| Crystal | Symmetry | System | experiment | Method | Remark | Signed birefringence (n$_ε$ − n$_ω$) |
|---|---|---|---|---|---|---|
| ZrSc$_2$SrO$_6$ | P-3m1 | - | - | GGA-PBEsol | - | 0.068 |
| hafnium germanate | I4$_1$/amd | - | - | GGA-PBEsol | doubtful: two programs disagree under PBEsol | 0.125 |
| gallia | R-3 | - | - | GGA-PBEsol | doubtful: two programs disagree under PBEsol | -0.097 |
| BaMgOPo | P63mc | - | - | GGA-PBEsol | doubtful: two programs disagree under PBEsol | -0.248 |
| sodium hexachlorotitanate(IV) | P-3m1 | - | - | r2SCAN meta-GGA | doubtful: two programs disagree under PBEsol | -0.092 |
| HfSnO$_3$ | R3m | - | - | GGA-PBEsol | - | -0.083 |
| lithium tetrathioantimonate | P-43m | - | - | DFT-LDA | - | 0.000 |
| HfGe$_2$N$_4$ | I-42d | - | - | r2SCAN meta-GGA | doubtful: two programs disagree under PBEsol | -0.074 |
| tin(IV) sulfide | Fd-3m | - | SnS2 (CdI2 type, P-3m1): size of the birefringence = 0.69 (single crystal, at 690 nm) | DFT-LDA | - | 0.000 |
| Al$_5$P$_2$AsN$_2$ | I-4m2 | under 6 GPa | - | r2SCAN meta-GGA | doubtful: two programs disagree under PBEsol | 0.091 |
| Al$_5$ScN$_6$ | P3m1 | - | - | GGA-PBEsol | - | 0.006 |
| Sr$_2$H$_3$Br | P-3m1 | - | - | SOGGA | doubtful | -0.121 |